Calculated properties

crystal  symmetry  case  method  density of states within about 0.2 eV of the Fermi level [states/eV per atom]  spin polarisation near the Fermi level [%]  largest spin moment on one atom [μB]
Fe₅CoNi₄ (110)  P4/mmm  3.5 Å thick film  r2SCAN meta-GGA  0.871  -72.69  3.227